DFT results

1. NbMn2Al (Fm-3m), -0.5% biaxial strain in the (001) plane: GGA-PBE magnetic moment per atom 0.50 Bohr magnetons per atom
2. Sb2SeTe2, sheet, -1% uniaxial strain along a shortest lattice vector: GGA-PBEsol mean nearest-neighbour distance 2.929 Å, out-of-plane distance between the outermost atoms 7.251 Å, shortest center-to-vertex distance in the Sb coordination polyhedron 2.794 Å, distance from Sb to its farthest first-shell neighbor 3.130 Å, in-plane lateral strain 0.280 %
3. Ni3Pt2 (I4/mmm, #139): EAM (force field) cell volume per atom 12.3 Å3/atom
4. GeIrNiSi (Pmc2_1, #26), +3.6% strain along the [001] axis, no transverse cell relaxation: DFT-LDA (remark: doubtful) strain energy E_s 18.41 meV/atom
5. MnZn2Te3 (Cm), +1.6% uniaxial strain along [100]: GGA-PBE magnetic moment per atom 0.00 Bohr magnetons per atom
6. N3Nb2V (P-6m2, #187), under 16 GPa: DFT-LDA unit cell dimension a 2.815 Å, lattice constant c 8.198 Å, volumetric mass density 8.226 g cm⁻³, mean nearest-neighbour distance 2.106 Å, shortest center-to-vertex distance in the V coordination polyhedron 2.053 Å, distance from V to its farthest first-shell neighbor 2.053 Å
7. ordered W0.5Mo0.5Te2, 2D sheet, uniaxially strained by -2% along a shortest lattice vector: r²SCAN Fermi-level density of states 0.181 states/eV per atom, strain energy E_s 3.812 meV/atom, in-plane uniaxial stress (+ tensile, − compressive) -1.619 N/m
8. ordered InP0.25As0.25Sb0.5 (Ama2, #40): DFT-LDA unit cell dimension a 8.776 Å, b 8.780 Å, lattice constant c 12.34 Å, volumetric mass density 5.648 g cm⁻³, mean nearest-neighbour distance 2.607 Å
9. Hf3N5V2 (R-3m, #166), (0001) in-plane biaxial strain of +3%: GGA-PBEsol unit cell dimension a 3.192 Å, lattice constant c 35.94 Å, volumetric mass density 11.11 g cm⁻³, mean nearest-neighbour distance 2.178 Å, shortest center-to-vertex distance in the N coordination polyhedron 2.138 Å, distance from N to its farthest first-shell neighbor 2.282 Å
10. WMoSe2Te2 (P21/m), -0.8% biaxial strain in the (001) plane: PBE+D3(BJ) unit cell dimension a 6.044 Å, b 3.336 Å, lattice constant c 13.60 Å, volumetric mass density 8.451 g cm⁻³, mean nearest-neighbour distance 2.618 Å, shortest center-to-vertex distance in the Se coordination polyhedron 2.512 Å
11. CuILi2S3Te (Cm, #8), (010) in-plane biaxial strain of +1%: GGA-PBE (remark: doubtful) ⟨σ_∥⟩ (tension positive) 0.396 GPa
12. BaFeO4Si (Pnma, #62): PBE+U ΔH_f -2.85 eV/atom
13. Co5Li2O14Si4 (P-1, #2): r²SCAN computed band gap on the k-point mesh, which may exceed the true gap (0 if below 0.1 eV) 1.65 eV
14. ordered SrHf0.5Zr0.5O3 (P4/mcc, #124): GGA-PBEsol relative energy vs. I4/m ordering 0.406 meV/atom
15. Se4VZr (Pc, #7), -3.6% (001) biaxial strain, out-of-plane dimension fixed: GGA-PBEsol electronic density of states near the Fermi level (within about 0.4 eV) 0.383 states/eV per atom, spin polarisation near the Fermi level 62.83 %, maximum site-projected spin moment 1.063 μ_B, strain energy E_s 29.93 meV/atom, ⟨σ_∥⟩ (tension positive) -6.603 GPa
16. O2SnZn (P2_1/m, #11): HSE computed electronic band gap 2.14 eV
17. AgCr2CuS8Ti2 (Imm2, #44): r²SCAN unit cell dimension a 7.089 Å, b 7.200 Å, lattice constant c 10.07 Å, volumetric mass density 4.057 g cm⁻³, mean nearest-neighbour distance 2.358 Å, shortest center-to-vertex distance in the Ag coordination polyhedron 2.410 Å
18. Fe3Y (R-3m, #166), (0001) in-plane biaxial strain of +0.8%: GGA-PBE cell volume per atom 15.3 Å3/atom
19. PdNiGe2 (Pmc21), -3% biaxial strain in the (001) plane: WC electronic density of states near the Fermi level (within about 0.2 eV) 0.294 states/eV per atom
20. ordered Cd0.5Hg0.5Se0.5Te0.5 (P3m1, #156), [0001] axis strained uniaxially by -1%: PET-OMAD-S (machine-learned potential) lowest zone-centre optic mode frequency (negative when imaginary) 18.55 cm-1
21. FTaV (Cm, #8), (001) in-plane biaxial strain of +3%: DFT-LDA electronic density of states near the Fermi level (within about 0.2 eV) 0.655 states/eV per atom, mean magnitude of the group velocity on the Fermi surface 3.269 10⁵ m/s, strain energy E_s 17.53 meV/atom, ⟨σ_∥⟩ (tension positive) 7.121 GPa
22. CdSSnTe (Pmn2_1, #31): DFT-LDA computed electronic band gap 0.00 eV
23. ordered SnGe0.5Si1.5P4 (Pm, #6): SevenNet-l3i5 (machine-learned potential) ΔH_f -0.01 eV/atom
24. Cl4InNa (R-3m, #166): rev-vdW-DF2 cell volume per atom 24.4 Å3/atom
25. CsO6Sn2Y (I-42m, #121): SevenNet-l3i5 (machine-learned potential) ΔH_f -1.88 eV/atom
26. Ba2O6SnTi (P4/mmm, #123), (001) in-plane biaxial strain of +1.6%: optB88-vdW strain energy E_s 6.245 meV/atom, ⟨σ_∥⟩ (tension positive) 4.672 GPa
27. LaFe3B4O12 (R32): GGA-PBEsol (remark: not the ground state) maximum site-projected spin moment 4.058 μ_B
28. AsBInN (P3m1, #156): MACE-MPA-0 (machine-learned potential) (remark: without LO-TO splitting) highest-frequency Γ mode without LO–TO splitting 558 cm-1
29. Au3Co3Sn2 (Pmm2, #25): GGA-PBEsol volumetric mass density 13.30 g cm⁻³, mean nearest-neighbour distance 2.628 Å, unit cell dimension a 4.415 Å, b 5.761 Å, lattice constant c 4.935 Å, average of the 12 shortest interatomic distances from the Au site 2.842 Å
30. CuLaOTe (P4/nmm, #129): PET-OMAD-S (machine-learned potential) cell volume per atom 19.6 Å3/atom
31. ordered AlAs0.25Sb0.75 (R3m, #160): GGA-PBE cell volume per atom 28.6 Å3/atom
32. CsF6FeZn (Imma, #74): PBE+U cell volume per atom 16.6 Å3/atom